Simulation summary

[r²SCAN] monoclinic SnSbF5 in Cc, no. 9: maximum e33 over all directions = 3.20 C/m², max. longitudinal piezo coefficient d = 53.2 pC/N, largest piezoelectric shear constant d = 74.2 pC/N, hydrostatic piezoelectric strain coefficient (magnitude) = 34.3 pC/N, maximum longitudinal piezoelectric voltage coefficient = 386 mV m/N, largest squared thickness coupling factor = 26.7 %
[PBEsol + SOC] MoB-type tungsten monoboride: ħω_p = 5.6 eV, rms Fermi velocity = 0.64 ×10⁶ m/s, density of states at the Fermi level for both spins = 0.30 per eV per atom, electron–phonon mass-enhancement parameter λ = 0.46, transport electron-phonon coupling constant = 0.51, energy below which phonons contribute 50% of the transport coupling constant λtr = 19 meV
[r²SCAN+rVV10] SrS3 in Aea2: volume per atom = 24.6 A^3/atom
[r²SCAN] trigonal Na6OSe2 in P-3m1, no. 164 (remark: has imaginary modes): optical permittivity ε_opt = 3.86, refractive index = 1.96, linear birefringence = 0.025, R (below Eg) = 0.106, αe = 20.9 Å³ per formula unit, maximum polar-mode LO frequency ωLO = 439 cm-1
[r²SCAN+rVV10 and r²SCAN] monoclinic GeO2N in Pm, no. 6: single-crystal elastic constant C44 = 5.9 GPa, single-crystal elastic constant C55 = 10.8 GPa, single-crystal elastic constant C66 = 14.3 GPa, single-crystal elastic constant C15 = 1.4 GPa, single-crystal elastic constant C25 = 3.3 GPa, single-crystal elastic constant C35 = -2.2 GPa
[r²SCAN] kyawthuite (bismuth antimonate): electron Fröhlich parameter αe = 2.38, stabilisation energy of the electron polaron = 144 meV, Frohlich coupling strength for holes = 4.26, binding energy of the hole polaron = 266 meV, average LO phonon energy = 58 meV
[PBEsol+U] rhombohedral VCrSc2O6 in R3, no. 146: low-frequency dielectric constant = 17.2
[r²SCAN + SOC] orthorhombic WMg2SrN4 in Pmn21, no. 31, free carriers (electrons): Seebeck coefficient (1e+18 cm⁻³ doping, 300 K) = -494 uV/K, Seebeck coefficient (1e+19 cm⁻³ doping, 300 K) = -298 uV/K, Seebeck coefficient (1e+20 cm⁻³ doping, 300 K) = -121 uV/K, Seebeck coefficient (1e+21 cm⁻³ doping, 300 K) = -25 uV/K